{"formula": "hexagonal SrAuNi₄", "sg": "P6̄m2, #187", "xc": "r2SCAN", "volume [Å^3/atom]": 15.7}
{"formula": "CsCl-type TiCo", "xc": "PET-OMat-S (machine-learned potential)", "volume [Å^3/atom]": 13.3}